At the HSE level, a •N≡Ga2Al dangling bond with an added F, near the interface of Si$_3$N$_4$ on polar-face Al$_{0.25}$Ga$_{0.75}$N (1.1 Å into the Al0.25Ga0.75N from interface 2, the N face, (000-1), of Al0.25Ga0.75N against Si3N4) (remark: one site in one model; the site was built around H, so may be tight; a lower structure may be missing; a nearby site is lower; a lower state of another sort isn't counted; not checked against measurements) shows a binding energy of F relative to a free F atom (positive if bound), charge state 0 before and after binding of 2.57 eV and an energy released on binding a free F atom when E$_F$ lies at the top of the Al$_{0.25}$Ga$_{0.75}$N valence band of 2.57 eV.